Computed values

With HSE06, we obtain for the (112̄0) surface plane of rhombohedral InAl₃P₃Sb [R3m, rhombohedral] (10.1 Å thin film) an electron affinity (EA) of 4.26 eV.

Calculations on the point defect B_C in monoclinic La₂Ru₂CGe₂ [C2/m, monoclinic] (substitution level 1/4) with PBEsol yield a DOS within ~0.4 eV of EF of 0.509 states/eV per atom.

Calculations on orthorhombic TiCo₆Al₅ [Cmmm, orthorhombic] with HSE06 yield a theoretical electronic band gap of 0.00 eV.

Calculations on the (100) surface plane of tetragonal LaSc₂Ga₂ [I4/mmm, tetragonal] (4.4 Å thin film) with PBEsol yield a DOS within ~0.2 eV of EF of 1.095 states/eV per atom.